Computed values

When Mn12Mg2P7 [P-6] is calculated with DFT (r2SCAN), the partial DOS of Mn 3d states at EF per eV and Mn atom is 0.42 and the partial DOS of P 3p states at EF per eV and P atom is 0.094.
We ran DFT (r2SCAN) on Mo5Nb4Ta [P4/mmm] and found that its partial DOS of Ta 5d states at EF per eV and Ta atom is 0.36, its partial DOS of Nb 4d states at EF per eV and Nb atom is 0.39 and its partial DOS of Mo 4d states at EF per eV and Mo atom is 0.53.
When Cr3WHf2 [R-3m] is calculated with DFT (r2SCAN), the partial DOS of Hf 5d states at EF per eV and Hf atom is 0.27, the partial DOS of W 5d states at EF per eV and W atom is 0.24 and the partial DOS of Cr 3d states at EF per eV and Cr atom is 0.50.
We ran DFT (r2SCAN) on Al3Ni4Mn [R-3m] and found that its partial DOS of Mn 3d states at EF per eV and Mn atom is 0.39, its partial DOS of Ni 3d states at EF per eV and Ni atom is 0.65 and its partial DOS of Al 3p states at EF per eV and Al atom is 0.29.